{"formula": "bixbyite indium oxide", "case": "cobalt replacing indium, charge -1, spin 3/2, on the In site with 6 O at a mean 2.19 Å, about C2 symmetry, nucleus: In with 6 O at 2.16 to 2.21 Å, 3.78 Å from the atom with the most spin, mean of 2 alike", "xc": "DD-PBE0 on HSE06 geometries", "remark": "rough, as it's sensitive to the k-mesh; the isotropic part lacks core polarization", "indium-115 isotropic HFC constant [MHz]": 8.43, "b(¹¹⁵In) (A∥ = a + 2b) [MHz]": 0.56}
{"formula": "zinc-blende indium phosphide", "sg": "F-43m, cubic", "case": "phosphorus–phosphorus defect pair (P_In–P_In), charge -1, spin 1/2, about C1 symmetry, nucleus: In with 4 P at 2.55 to 2.57 Å, 3.74 Å from the atom with the most spin", "xc": "HSE06 hybrid DFT", "remark": "this charge is never the stable one; the isotropic part lacks core polarization", "indium-115 isotropic HFC constant [MHz]": 214, "b(¹¹⁵In) (A∥ = a + 2b) [MHz]": 6.56}